First-principles data

optB88-vdW//rev-vdW-DF2 gives the (CH3)3CNH2 adsorbate on Mo(110) (remark: the same calculation in rev-vdW-DF2 missed its lab check on binding energies) a ΔG_ads (harmonic approximation, 200 °C, 10 Pa) of -0.12 eV, a ΔG_ads (harmonic approximation, 300 °C, 10 Pa) of 0.13 eV and a ΔG_ads (harmonic approximation, 400 °C, 10 Pa) of 0.39 eV.